First-principles data

crystal & symmetry & theory & average plasma frequency [eV] \\
\hline
BaPdP2 & Cmcm & r2SCAN, from the Fermi surface & 2.02 \\
Y$_2$Tl$_2$C & P$\bar{3}$m1 & r2SCAN+rVV10, from the Fermi surface & 4.14 \\
Mn$_3$CuAu & I4mm & r2SCAN, from the Fermi surface & 3.99 \\
AcCuBi$_2$ & P4/nmm & r2SCAN+rVV10, from the Fermi surface & 5.03 \\
PaVB2 & Pnma & r2SCAN, from the Fermi surface & 1.79 \\
Heusler Ru2MnGa & Fm-3m & r2SCAN, from the Fermi surface & 2.99 \\
LaCI & C2/m & r2SCAN+rVV10, from the Fermi surface & 2.43 \\
Ta$_3$VBC$_3$ & Cmcm & PBEsol, from the Fermi surface & 4.75 \\
LuThSe$_4$ & P4mm & r2SCAN, from the Fermi surface & 4.14 \\
Li$_2$PdH$_3$ & R$\bar{3}$m & r2SCAN, from the Fermi surface & 3.97 \\
Sr3Hg8Tl3Te2 & R-3m & r2SCAN+rVV10, from the Fermi surface & 3.67 \\
PrRh3B2 & P6/mmm & PBEsol, from the Fermi surface & 4.89 \\
YAlC & Cmcm & r2SCAN, from the Fermi surface & 2.76 \\
NbCoSi & Pnma & r2SCAN, from the Fermi surface & 1.60 \\
Mn$_2$RuRh & Fm$\bar{3}$m & r2SCAN, from the Fermi surface & 3.77 \\
Ti2Nb3Ga3 & I4/m & r2SCAN, from the Fermi surface & 2.81 \\